formula  space group  system  method  remark  result  experimental value
Ge5SiN8  I-4  neutral N vacancy (next to 3 Ge), 28-atom cell  DFT-PBE  -  average outward movement of the atoms coordinating the defect site -0.104 angstrom; maximum displacement of a host atom from its unrelaxed position 0.189 angstrom  -
Bi2SeS2  Pm, no. 6  -  PBE+D3(BJ)  -  average electron effective mass 0.18 m₀  -
B20 manganese monosilicide  -  (001) slab, 8.9 Å thick film  DFT-PBE  -  work function Φ 4.2 eV  -
hexagonal gallium(II) sulfide  -  isolated sheet, 4-layer slab  DFT (LDA)  -  calculated Eg (direct) 1.903 eV  bulk GaS (P63/mmc): smallest direct gap = 2.8 eV (298 K, approximate one-photon absorption edge)
Ca2OsH6  Fm-3m, no. 225  -  PET-MAD-S 1.6 (machine-learned potential)  -  ΔHf -0.7 eV/atom  -
L10 iron platinum  -  (110) slab, 5.7 Å thick film  LDA (VWN)  doubtful: it includes the strain energy of another functional's geometry  surface energy 2.8 J m-2  -
MoNiSi  F-43m, no. 216  (110) slab, 5.9 Å thick film  DFT-PBE  -  average nearest-neighbor distance 2.377 angstrom; slab thickness d between the centres of the outermost atoms 4.057 angstrom; shortest interatomic distance d_min 2.324 angstrom  -
AgAl6  C2/m, no. 12  Cu_Ag center, 1-in-4 replacement  DFT-PBE  doubtful: it includes the strain energy of another functional's geometry  ΔE_sub -0.2 eV  -
Al3NPSb  Cm  (010) surface, 7.3 Å film  DFT-PBEsol  -  E_vac − E_CBM 4.0 eV  -
ilmenite-type magnesium titanate  -  (0001) slab, 4.6 Å thick film  PBE+U  doubtful: it includes the strain energy of another functional's geometry  surface energy 1.0 J m-2  -
ordered Hf0.2Zr0.8N  I4/m, no. 87  C_N center (next to 2 Hf and 4 Zr), 1-in-20 replacement  DFT-PBE  -  density of electronic states g(E) within roughly 0.4 eV on either side of the Fermi level 0.316 states/eV per atom  -
GeSi13  Cm  neutral Ge-on-Si antisite (site 3 of 13), 42-atom cell  HSE06@PBE  -  calculated widest DOS gap near the Fermi level EF 1.141 eV; calculated occupied-unoccupied gap 1.141 eV  -
alpha-cadmium sulfate  -  (100) slab, 6.6 Å thick film  MACE-MPA-0 (machine-learned potential)  -  surface energy 0.4 J m-2  -
GaAl2P3  Imm2, no. 44  -  BLYP+D3(BJ)  doubtful: it includes the strain energy of another functional's geometry  ΔHf -0.7 eV/atom  -
ordered AlP0.5Sb0.5  R3m, no. 160  -  DFT-r2SCAN  -  calculated bandgap 0.9 eV  -
Ta2VC3  Immm  (010) surface, 6.5 Å film  DFT-PBE  -  work function Φ 3.8 eV  -
ordered GaP0.5Sb0.5  Pmn2_1, no. 31  (100) slab, 4.1 Å thick film  DFT-PBEsol  -  E_vac − E_VBM 5.4 eV  -
TiNb3Mo2C3  P3m1, no. 156  -  MACE-MPA-0 (machine-learned potential)  -  ΔHf -0.4 eV/atom  -
BiSbS3  Cm  sheet, 1 layer  LAK  doubtful  E_vac − E_CBM 4.7 eV  -
ordered NbAs0.5P0.5  Imm2, no. 44  -  DFT-PBEsol  -  density of electronic states g(E) within roughly 0.2 eV on either side of the Fermi level 0.185 states/eV per atom  -
Nb2WCN2  Amm2, no. 38  Bi_Nb center (next to 2 C and 4 N), 1-in-10 replacement  AM05  doubtful: it includes the strain energy of another functional's geometry  ΔE_sub 6.5 eV  -
WMoSSe3  P3m1  Sb substituting for Mo, 1 in 4  PBE+D3(BJ)  -  lattice constant a 3.317 angstrom; c 12.50 angstrom; average distance from the impurity site to the 6 nearest atoms 2.669 angstrom; volume change per atom 3.561 %  -
L12 Fe3Pt  Pm-3m  (111) surface, 4.2 Å film  DFT-PBEsol  -  magnetic moment per atom 2.2 Bohr magnetons per atom  -
Al2NP  P3m1, no. 156  (11-20) slab, 8.6 Å thick film  DFT-PBE  -  E_vac − E_VBM 5.0 eV  -